DFT results

We ran r²SCAN+SOC on rhombohedral HfCu3Se3S in R3m and found that its density of electronic states g(E) within roughly 0.4 eV on either side of the Fermi level is 0.684 states/eV per atom and its energy of mixing ΔE_mix (reference states: HfCu3S4 and HfCu3Se4, both in space group P-43m) is -3.229 meV/atom.

When trigonal Al2BP2As in P3m1 is calculated with evGW0@r²SCAN, the calculated smallest direct gap is 2.315 eV.

When tetragonal AgInTe2 in I-42m ((110)-plane biaxial strain: +1%) is calculated with DFT-r2SCAN, the εs is 11. In the lab, unstrained AgInTe2 (I-42d) shows a static permittivity of 8.1 (300 K, E perpendicular to [111]).

When orthorhombic HfTaNbC2 in Imm2 ((001)-plane biaxial strain: -2%) is calculated with MS-PBEl, the density of electronic states g(E) within roughly 0.2 eV on either side of the Fermi level is 0.274 states/eV per atom.

We ran MS2 on Au2ZrP2 in P-3m1 and found that its calculated bandgap is 0.0 eV.

We ran r²SCAN+D4 on cubic Li4HF3 in Pm-3m (strained +1.5% in shear between [110] and [001]) (remark: without LO-TO splitting) and found that its highest-frequency Γ mode without LO–TO splitting is 991 cm^-1.

We ran r²SCAN+D3(BJ) on SrCaGaSbO6 in I-4 and found that its calculated bandgap is 2.8 eV.

We ran DFT-r2SCAN on tetragonal HfTiN2O in I4mm ((110)-plane biaxial strain: +1.6%) and found that its ε⊥ (normal to the (110) plane) is -0.786 %.

We ran DFT-r2SCAN on triclinic LiAgGa2Se3Te in P1 and found that its εs is 10.

When Zn2HfO4 in Pbam is calculated with DFT-r2SCAN, the average volume per atom is 12 Å³ per atom.

When WInO4 in Cmmm is calculated with DFT-HSE06 (remark: without LO-TO splitting), the highest-frequency Γ mode without LO–TO splitting is 841 cm^-1.

We ran optB88-vdW on tetragonal Mg2ScPd3 in P4/mmm (remark: doubtful: it includes the strain energy of another functional's geometry) and found that its ΔHf is -0.8 eV atom⁻¹.